CaRu2Zn2B [P4/mmm, tetragonal] was studied in r2SCAN, where its interband contribution to ε2 at 0.5 eV equals 59, its interband contribution to ε2 at 0.75 eV equals 40, its interband contribution to ε2 at 1 eV equals 28, its interband contribution to ε2 at 1.25 eV equals 17, its interband contribution to ε2 at 1.5 eV equals 10 and its interband contribution to ε2 at 2 eV equals 9.8. YPd4Ge2 [P42/mnm, tetragonal] was studied in r2SCAN, where its interband contribution to ε2 at 0.5 eV equals 85, its interband contribution to ε2 at 0.75 eV equals 60, its interband contribution to ε2 at 1 eV equals 36, its interband contribution to ε2 at 1.25 eV equals 31, its interband contribution to ε2 at 1.5 eV equals 27 and its interband contribution to ε2 at 2 eV equals 14.